DFT results

InMe3 adsorbed on Pt(111), with a quarter layer of O in fcc hollows (2×2) (intact molecule, surface coverage 0.94 nm^-2) was studied in vdW-DF2 (remark: not checked against measurements; at best metastable, as a reacted form is lower in r2SCAN+rVV10), where its electronic adsorption energy ΔE_ads, exothermic negative equals -0.69 eV.
the MoH2(O)2···AlH2Br product complex formed by gas-phase ligand exchange between MoH(O)2Br and AlH3 (total electron spin 0) was studied in ωB97M-V//ωB97X-D3(BJ) (remark: not checked against measurements), where its H_rel (298 K, separated reactants as zero) equals -191.5 kJ mol⁻¹.
Within optB88-vdW//rev-vdW-DF2, ZrSi2(s) formation via ZrBr4(g) + 4 SiH3CH3(g) → ZrSi2(s) + 2 SiBr2(g) + 4 H2(g) + 4 CH4(g) (remark: this method missed its lab check, putting depositions too far uphill) is found to have a reaction energy (electronic) of 2.19 eV, a ΔrG at 200 °C, pi = 1 bar for every gas of -0.47 eV, a ΔrG at 300 °C, pi = 1 bar for every gas of -1.01 eV and a ΔrG at 400 °C, pi = 1 bar for every gas of -1.55 eV.
Within DD-PBE0 on HSE06 geometries, Ti on Zr's site next to interstitial O in monoclinic ZrO2 (space group P21/c) (charge -1, spin 1/2, about C1 symmetry, nucleus: O with 3 Zr at 2.05 to 2.18 Å, 2.53 Å from the atom with the most spin) (remark: this charge is never the stable one; the sign means little, as η is near 1) is found to have a CQ(¹⁷O) of -0.88 MHz.
Within hybrid DFT (HSE06), an antimony–gallium divacancy (v_Sb–v_Ga) in GaSb-I (minimum-energy configuration at every charge state) (remark: not checked against measurements) is found to have an ε(0/-2) − Ev of 0.45 eV, a ∂(ε(0/-2) − E_VBM)/∂P of -112 meV/GPa and a pressure coefficient of EC − ε(0/-2) of 265 meV/GPa.
Within r2SCAN+rVV10, the reaction S(g) → S(surface) on initially bare Si-Co-Si-trilayer-terminated CoSi2(111) after adsorption of 3.6 S per nm² (surface unit cell of 1.10 nm²) (remark: not checked against measurements; a rebuilt layer, which a real surface needn't reach) is found to have a mean energy of reaction for building up this coverage from zero of -4.53 eV.
Within r2SCAN+rVV10 on rescaled r2SCAN geometries, a F interstitial (F_i) in Hf (space group #194) (p(F2) = 1 bar, compound formation neglected) (remark: not checked against measurements; beyond the dilute limit, so only a formal value) is found to have a log₁₀ solubility of F (F/host atomic ratio) at 100 °C of 50.0, a log₁₀ solubility of F (F/host atomic ratio) at 400 °C of 25.9 and a log₁₀ solubility of F (F/host atomic ratio) at 800 °C of 14.8.
Within PBEsol on HSE06 geometries, Cr on Sn's site in rutile SnO2 (space group P42/mnm) (charge -1, spin 3/2, about D2h symmetry) (remark: not a gapped ground state in this method) is found to have a sum of Cr atomic spin populations of 2.57 electrons, a sum of O atomic spin populations of 0.24 electrons and a sum of Sn atomic spin populations of 0.19 electrons.
Within rev-vdW-DF2//r2SCAN+rVV10, the etch step (*Ge)SiCl3 + H(g) → *Ge• + SiHCl3(g) (H• breaking the last Si-Ge back bond, from the Si side) on Ge(111), with one H on each top Ge atom (1.25 nm² cell) (remark: r2SCAN+rVV10 missed its lab check on barriers; no saddle was found; semilocal DFT tends to lower or remove radicals' barriers) is found to have a highest overall barrier between any state and a later state, with the desorption step counted of 0.28 eV.
The band of the Si-O stretch of OH bonded to Si (mixed with the bend of OH bonded to Si; motion of the slab's own bonds; 7 modes per cell) at the reacting site before the step O-SiMe3* + BCl3 → O-BCl2* + SiMe3Cl (earlier: SiMe3(NMe2) binds at O-H and loses NMe2 as HNMe2) on α-cristobalite SiO2(101) surface with 4.9 single silanol groups per nm² (1.6 nm² supercell) was studied in r2SCAN+rVV10 (remark: such values missed their lab check in r2SCAN+rVV10), where its intensity-weighted centroid of the harmonic frequencies equals 919 cm⁻¹ and its harmonic freq. (deuterated, H → D) equals 904 cm⁻¹.
the reaction Ta(NH2)Cp2* → TaCp2(NH)* + H* on N-terminated ε-TaN(10-11) was studied in rev-vdW-DF2 (remark: this method missed its lab check), where its forward activation barrier from the adsorbed reactant equals 1.17 eV.
A N–As defect pair (N_C–As_C) in C (space group #227) (charge +1, spin 1/2, about Cs symmetry, nucleus: C with 3 C at 1.48 to 1.49 Å, with the most spin) was studied in hybrid DFT (HSE06), where its isotropic ¹³C hyperfine coupling constant equals 169 MHz, its dipolar part of the ¹³C hyperfine interaction, (A∥ − A_iso)/2 equals 71.9 MHz, its spin-up minus spin-down electron count in the atom's Voronoi cell equals 0.604 electrons, its PAW-sphere s spin population of the atom equals 0.036 electrons and its PAW-sphere p spin population of the atom equals 0.392 electrons.